Simulation summary

| crystal | system | functional | remark | Gibbs energy of the reactant complex relative to the separated reactants (25 °C) [kJ/mol] | Gibbs energy of the first transition state relative to the separated reactants (Si-O forms, 25 °C) [kJ/mol] | Gibbs energy of the first intermediate relative to the separated reactants (adduct, 25 °C) [kJ/mol] | Gibbs energy of the second transition state relative to the separated reactants (H transfer, 25 °C) [kJ/mol] | Gibbs energy of the second intermediate relative to the separated reactants (adduct, 25 °C) [kJ/mol] | Gibbs energy of the third transition state relative to the separated reactants (Si-O forms, 25 °C) [kJ/mol] |
|---|---|---|---|---|---|---|---|---|---|
| aqueous Si–N cleavage of the Si(NH2)2(OH)-N(SiH3)2 cluster model of SiN_x with water as the reactant and H3PO4 as the promoter | with 3 extra explicit water molecules and 1 M etchant, via an associative route | ωB97M-V/SMD//B3LYP-D4 | this method missed its lab check | 4.5 | 4.5 | -27.2 | -5.0 | -51.3 | -33.7 |